Computed values

Crystal	Symmetry	Case	Theory	Remark	Result
ordered Sn0.25Si0.75	P3m1	in the GeSi3 lattice	DFT-PBEsol	-	⟨d_NN⟩ 2.324 Å; ⟨d_NN⟩ (Sn site, 4-fold coordination) 2.452 Å
HfWTe4	-	atomically thin sheet, in the WMoTe4 lattice	hybrid DFT (HSE06)	doubtful: this k-mesh is coarse for a metal	vacuum work function 4.99 eV
CuCo5	P-62m	+2.4% uniaxial strain parallel to [1-100]	PET-OMat-S (machine-learned potential)	-	E_strained − E_unstrained 3.878 meV per atom; uniaxial stress (tension positive) 4.403 GPa
GaAl2BNAs3	Amm2	-	SevenNet-0 (machine-learned potential)	-	isotropic shear modulus μ (Hill approximation) 30.63 GPa; VRH-averaged elastic modulus E 81.01 GPa